Simulation summary

With DFT-r2SCAN, we obtain for the (010) surface of Cs2SnF4 (Cmcm) (remark: about 1.2 eV less on a face of like energy) an ionisation energy I at the semilocal level of 4.55 eV and an electron affinity (semilocal DFT) of 2.38 eV.
With DFT-r2SCAN, we obtain for a (010)-oriented Ge2Se3S surface (P2) (remark: about 0.5 eV more on a face of like energy) an ionisation energy I at the semilocal level of 5.70 eV and an electron affinity (semilocal DFT) of 4.43 eV.
Calculations on a (001)-oriented SnBr2F2 surface (I4/mmm) with r2SCAN+rVV10 yield an ionisation energy I at the semilocal level of 7.38 eV and an electron affinity (semilocal DFT) of 5.57 eV.
With r2SCAN+rVV10, we obtain for a (001)-oriented Mg25Cs2H52 surface (C2/m) an ionisation energy I at the semilocal level of 2.64 eV and an electron affinity (semilocal DFT) of -0.69 eV.
Calculations on a (001)-oriented Cu3Li5Cs8Te8 surface (P-4m2) with r2SCAN+rVV10 yield an ionisation energy I at the semilocal level of 1.73 eV and an electron affinity (semilocal DFT) of 0.30 eV.
Calculations on the (100) surface of CdGeN2 (Pna21) (against: water) with r2SCAN+rVV10 yield an ionisation energy I at the semilocal level of 5.99 eV and an electron affinity (semilocal DFT) of 4.53 eV.
With r2SCAN+rVV10, we obtain for a (001)-oriented PtCs2Te2S surface (P-1) (against: water) an ionisation energy I at the semilocal level of 3.14 eV and an electron affinity (semilocal DFT) of 2.01 eV.
Calculations on a (010)-oriented Zn2AsI surface (Pna21) (against: water) with r2SCAN+rVV10 yield an ionisation energy I at the semilocal level of 5.49 eV and an electron affinity (semilocal DFT) of 3.64 eV.
Calculations on a (001)-oriented SrK3TeBr3 surface (P4/mmm) with r2SCAN+rVV10 (remark: from the mean of two faces 0.3 eV apart) yield an ionisation energy I at the semilocal level of 3.74 eV and an electron affinity (semilocal DFT) of 0.96 eV.
With r2SCAN+rVV10, we obtain for a (001)-oriented Cd6S6HCl surface (P21/m) an ionisation energy I at the semilocal level of 6.12 eV and an electron affinity (semilocal DFT) of 4.29 eV.
Calculations on the (100) surface of Ta2WO8 (Cmcm) with r2SCAN+rVV10 yield an ionisation energy I at the semilocal level of 7.41 eV and an electron affinity (semilocal DFT) of 5.15 eV.
With r2SCAN+rVV10, we obtain for a (0001)-oriented La2RbPS2 surface (P-3m1) (remark: about 2.6 eV more on a face of like energy) an ionisation energy I at the semilocal level of 1.64 eV and an electron affinity (semilocal DFT) of 0.21 eV.
Calculations on a (10-12)-oriented HgAs2O6 surface (P-31m) with r2SCAN+rVV10 yield an ionisation energy I at the semilocal level of 7.74 eV and an electron affinity (semilocal DFT) of 6.22 eV.
Calculations on the (001) surface of Ga3O4F (C2/m) with r2SCAN+rVV10 yield an ionisation energy I at the semilocal level of 10.27 eV and an electron affinity (semilocal DFT) of 7.33 eV.
With r2SCAN+rVV10, we obtain for a (001)-oriented Li2Cs3GeAs3 surface (C2/m) an ionisation energy I at the semilocal level of 1.61 eV and an electron affinity (semilocal DFT) of 0.50 eV.
Calculations on a (100)-oriented V2CuO6 surface (Cmce) with r2SCAN+rVV10 yield an ionisation energy I at the semilocal level of 8.31 eV and an electron affinity (semilocal DFT) of 7.32 eV.
Calculations on a (11-20)-oriented T2-Al2MgC2 surface (against: water) with r2SCAN+rVV10 yield an ionisation energy I at the semilocal level of 4.77 eV and an electron affinity (semilocal DFT) of 2.65 eV.
With DFT-r2SCAN, we obtain for a (01-12)-oriented PrCs2Te2I surface (P-3m1) (against: GaAs) (remark: 4f levels left out) an ionisation energy I at the semilocal level of 4.50 eV and an electron affinity (semilocal DFT) of 2.57 eV.
With r2SCAN+rVV10, we obtain for the (001) surface of NiV2MoO9 (C2/m) an ionisation energy I at the semilocal level of 8.70 eV and an electron affinity (semilocal DFT) of 7.04 eV.
With DFT-r2SCAN, we obtain for a (10-10)-oriented AuRb surface (P63/mmc) an ionisation energy I at the semilocal level of 5.12 eV and an electron affinity (semilocal DFT) of 2.06 eV.
With r2SCAN+rVV10, we obtain for the (001) surface of Sr4Bi2ScInO12 (P-1) (against: water) (remark: from the mean of two faces 1.7 eV apart; about 1.5 eV more on a face of like energy; a learned potential puts a cut that couldn't be used 0.10 J/m² lower) an ionisation energy I at the semilocal level of 5.36 eV and an electron affinity (semilocal DFT) of 3.27 eV.
Calculations on a (110)-oriented Rb3HTe surface (Pm-3m) with r2SCAN+rVV10 yield an ionisation energy I at the semilocal level of 2.49 eV and an electron affinity (semilocal DFT) of -0.70 eV.
Calculations on a (10-10)-oriented Tl2Si4O9 surface (P63/m) with DFT-r2SCAN yield an ionisation energy I at the semilocal level of 6.08 eV and an electron affinity (semilocal DFT) of 2.38 eV.
Calculations on a (001)-oriented PbFCl-type PbIF surface (against: water) with r2SCAN+rVV10 yield an ionisation energy I at the semilocal level of 6.56 eV and an electron affinity (semilocal DFT) of 4.42 eV.
With r2SCAN+rVV10, we obtain for a (100)-oriented GaClF2 surface (C2/m) an ionisation energy I at the semilocal level of 8.45 eV and an electron affinity (semilocal DFT) of 3.92 eV.
With r2SCAN+rVV10, we obtain for the (001) surface of Zn3OF4 (P-4m2) an ionisation energy I at the semilocal level of 8.14 eV and an electron affinity (semilocal DFT) of 5.19 eV.
Calculations on the (0001) surface of Sn3GeS8 (R-3m) with r2SCAN+rVV10 yield an ionisation energy I at the semilocal level of 6.87 eV and an electron affinity (semilocal DFT) of 5.92 eV.
With r2SCAN+rVV10, we obtain for a (01-12)-oriented BaK2O2 surface (P-3m1) an ionisation energy I at the semilocal level of 2.74 eV and an electron affinity (semilocal DFT) of -0.03 eV.
Calculations on a (001)-oriented HfNiF7 surface (P21) with r2SCAN+rVV10 yield an ionisation energy I at the semilocal level of 10.22 eV and an electron affinity (semilocal DFT) of 9.48 eV.
Calculations on the (0001) surface of Sn(SeO4)2 (P-3) with r2SCAN+rVV10 yield an ionisation energy I at the semilocal level of 9.59 eV and an electron affinity (semilocal DFT) of 6.77 eV.
With r2SCAN+U+rVV10, we obtain for a (010)-oriented Ni4Se5O19 surface (Amm2) an ionisation energy I at the semilocal level of 8.93 eV and an electron affinity (semilocal DFT) of 5.93 eV.
Calculations on a (001)-oriented Na2Cs3GeAs3 surface (C2/m) with r2SCAN+rVV10 yield an ionisation energy I at the semilocal level of 1.81 eV and an electron affinity (semilocal DFT) of 0.77 eV.